Computed values

| Formula | Symmetry | Theory | Formation energy per atom [eV per atom] |
|---|---|---|---|
| cubic AgPt<sub>4</sub>Y | F-43m | r2SCAN+rVV10 | -0.77 |
| monoclinic PtPd<sub>8</sub>Nb<sub>2</sub> | C2/m | r²SCAN | -0.40 |